Simulation summary

compound  symmetry  system  method  result
Bi3GaS6  Cmc21  (130) surface, ending in S over BiS  r2SCAN+rVV10  filled surface states above valence top 0.14 eV; tensile surface stress averaged over directions 0.2 N/m
CaSnIrO₆(0001) surface  P3̄1c  outermost layer a half-occupied layer of Ca, subsurface 3 O  r²SCAN  filled surface states above valence top 0.19 eV; tensile surface stress averaged over directions -1.2 N/m
Si₅O(PO₄)₆(21̄1̄6) surface  R3̄  outermost layer O (out of 3 O), subsurface 2 O, SiO, 2 O (out of 3 O) and O  r²SCAN  filled surface states above valence top 2.19 eV; empty surface states below conduction bottom 0.23 eV; tensile surface stress averaged over directions 1.5 N/m
La₄Ti₃O₁₂(101̄1) surface  R3̄  outermost layer O, subsurface Ti  r²SCAN  filled surface states above valence top 0.24 eV; tensile surface stress averaged over directions 0.2 N/m
BaSe2  C2/c  (20-1) surface, ending in Se over Ba  r2SCAN+rVV10  filled surface states above valence top 0.12 eV; empty surface states below conduction bottom 0.70 eV; tensile surface stress averaged over directions -0.2 N/m
YBiO₄(021) surface  C2/c  outermost layer a half-occupied layer of O, subsurface O, a half-occupied layer of O and O  r²SCAN  filled surface states above valence top 0.47 eV; tensile surface stress averaged over directions 1.2 N/m
KNbF₆(001) surface  P4₂/mcm  outermost layer a half-occupied layer of K, subsurface 2 F  r²SCAN  filled surface states above valence top 0.12 eV; tensile surface stress averaged over directions -0.3 N/m
CoP₂O₆(100) surface  C2/c  outermost layer O (out of PO), subsurface a half-occupied layer of Co, O, P (out of PO) and O  r2SCAN+U  filled surface states above valence top 0.17 eV; empty surface states below conduction bottom 0.35 eV; tensile surface stress averaged over directions 0.6 N/m
SiO₂(010) surface  Ibam  outermost layer O, subsurface Si  r²SCAN  filled surface states above valence top 1.53 eV; empty surface states below conduction bottom 0.41 eV; tensile surface stress averaged over directions 0.4 N/m
CaAl2O(BO3)2  R-3c  (01-18) surface, ending in O over Al, O and O  r²SCAN  filled surface states above valence top 0.40 eV; tensile surface stress averaged over directions 1.3 N/m
LiZn(SO₄)F(101) surface  Pnma  outermost layer a half-occupied layer of Li, subsurface F  r²SCAN  filled surface states above valence top 0.34 eV; empty surface states below conduction bottom 0.61 eV; tensile surface stress averaged over directions 0.0 N/m
C10H10Cl4MnN2  C2/c  (20-1) surface, ending in H over CH  r2SCAN+rVV10  filled surface states above valence top 0.15 eV; tensile surface stress averaged over directions 0.2 N/m
ordered CdTe₀.₈₇₅Se₀.₁₂₅(110) surface  F4̄3m  outermost layer a half-occupied layer of Cd₄Te₄, subsurface Cd₄Te₃Se  r2SCAN+rVV10  filled surface states above valence top 0.17 eV; tensile surface stress averaged over directions 0.3 N/m
Cs2CrO4  Pnma  (100) surface, ending in Cs over 2 O, O, Cr and O  r²SCAN  filled surface states above valence top 0.63 eV; tensile surface stress averaged over directions 0.2 N/m
NiMoO₄(011) surface  Cmcm  outermost layer 3 O, subsurface O  r2SCAN+U  filled surface states above valence top 0.40 eV; empty surface states below conduction bottom 0.36 eV; tensile surface stress averaged over directions 0.0 N/m
LaAu₂(SO₄)₄(100) surface  C2/m  outermost layer 2 O, subsurface 2 O  r²SCAN  filled surface states above valence top 0.46 eV; tensile surface stress averaged over directions -0.1 N/m